GdNbO4 (C2/c) / DFT-r2SCAN / energy above the hull (EAH) 0.0 meV/atom / energy of cohesion 7.05 eV per atom / crystallographic density D_x 6.85 g/cm^3
ZnGa2S4 (P-42m), Mg at the Ga position / r2SCAN with HSE06 band edges (remark: further charges may be stable) / E_ZPL (electron capture, initial charge 0) 2.50 eV / structural relaxation energy after a defect of charge 0 captures an electron 0.53 eV / mean phonon energy E_ph for capture of an electron by the 0 charge state 26 meV / lower-bound estimate of the Huang–Rhys parameter S for electron trapping in charge state 0 20.4 / classical electron capture barrier for charge state 0 1.83 eV / PL band maximum ħω_max for radiative capture of a CBM electron in charge state 0 1.97 eV
Cd4BeS5 (I-4), Li at the Cd position / DFT-HSE06 / charge-state transition level (1+/1-) referenced to the VBM 0.48 eV / charge-state transition level (1+/1-) under the CBM 2.12 eV
Cd(H2PO3)2·H2O (010) (P-1), H termination above O, from the bulk band edges / r2SCAN+rVV10 / ionisation energy 8.14 eV
Ga0.633Ir0.367As (F-43m), random alloy / DFT-r2SCAN / cell volume per atom 21.9 A^3/atom
Ba5Pt2O9 (P321), neutral O vacancy, site 6g at 0.18 0.49 0.47, O-rich / DFT-r2SCAN / defect formation energy 2.56 eV
ordered Sr0.5Ca0.5Se (P4/nmm), Li at the Sr position / r2SCAN+rVV10 with HSE06 band edges (remark: further charges may be stable) / number of unpaired electrons in the 0 charge state 1 / number of unpaired electrons in the -1 charge state 0.00
BaCuScTe2Se (Cmcm), Ba vacancy / DFT-HSE06 / charge-state transition level (0/1-) referenced to the VBM 0.01 eV / charge-state transition level (0/1-) under the CBM 1.00 eV / charge-state transition level (1-/2-) referenced to the VBM 0.06 eV / charge-state transition level (1-/2-) under the CBM 0.96 eV
Bi2O2Se (101) (I4/mmm), Bi termination above O, from the bulk band edges / DFT-r2SCAN / electron affinity (EA) 3.49 eV
wurtzite GaN (P63mc), Ge on Ga's site next to Sn on Ga's site / DFT-HSE06 / M_tot (q = +2) 0 μB
Cu3In2GaSe6 (C2), In-on-Cu antisite defect, site 2b at 0 0.25 0.5 / r2SCAN with HSE06 band edges (remark: further charges may be stable) / charge-state transition level (2+/1+) referenced to the VBM 0.92 eV / charge-state transition level (2+/1+) under the CBM 0.03 eV / charge-state transition level (1+/0) referenced to the VBM 0.94 eV / charge-state transition level (1+/0) under the CBM 0.01 eV
LaCuW2O8 (100) (P-1), O termination above O and LaO, from the bulk band edges / DFT-r2SCAN / electron affinity (EA) 3.23 eV
kappa-Co3AlC (111), C termination above Co3Al and, on the other side, Co3Al termination above C / DFT-r2SCAN / average surface formation energy 2.42 J m⁻² / average of the principal surface stresses (mean of both faces, tension positive) 1.9 N/m
Rb2C6O4Br2·2H2O (101) (P21/c), Br termination above a half layer of H and O, from the bulk band edges / DFT-HSE06 / ionisation energy 5.49 eV
BaSr3Ti4O12 (I4mm), neutral Ti vacancy, Ti-rich / DFT-r2SCAN / variation of the total magnetic moment 0.0 μB
Na2Mn(NH2)4 (10-1) (P21/c), H termination above H (out of NaNH), NH2 (out of NaN3H3), H, NaN2H (out of NaN3H3), NaN (out of NaNH) and Mn / DFT-r2SCAN / surface energy per unit area 0.23 J m⁻²
Cu2PtO5 (132) (C2/c), a half layer of Cu2PtO5 termination above Cu2PtO5 and Cu2PtO5 / DFT-r2SCAN / average surface formation energy 1.45 J m⁻² / average of the principal surface stresses (mean of both faces, tension positive) 1.0 N/m
GdAgSe2 (100) (I41md), GdAgSe2 termination above GdAgSe2 / r2SCAN+rVV10 / E_CBM − E_SS (lowest unoccupied surface state) 0.20 eV / scalar surface stress ½ Tr f (positive if tensile) 1.1 N/m
C-type Y2O3, O diffusion via vacancies, ion charge: -2, path: the easiest / r2SCAN on a learned potential's paths / E_mig 1.00 eV
CaRh2Si2 (101) (I4/mmm), Ca termination above Rh / DFT-r2SCAN / vacuum work function 2.52 eV
Y2Ni3PdGa4 (112) (P-4m2), NiGa termination above Y2NiPdGa2 / DFT-r2SCAN / vacuum work function 4.04 eV
Cd2Si2AsP3 (C2), Si vacancy, in the growth that favours it most / r2SCAN with HSE06 band edges (remark: further charges may be stable) / formation energy at the VBM for charge state -3 6.93 eV / formation energy at the VBM for charge state -4 8.58 eV
CaGeO3 perovskite (Pnma), F at the O position, site 4c at 0.49 0.25 0.57 / r2SCAN with HSE06 band edges / charge-state transition level (1+/0) referenced to the VBM 3.86 eV / charge-state transition level (1+/0) under the CBM 0.02 eV
cubic SrNbO3 (210), a half layer of NbO2 termination above SrO / DFT-r2SCAN / average surface formation energy 1.49 J m⁻² / average of the principal surface stresses (mean of both faces, tension positive) 0.9 N/m